| compound | space group | theory | bulk modulus B0 [GPa] |
|---|---|---|---|
| Li2NbVSe4 | P-6m2 | r²SCAN | 71 |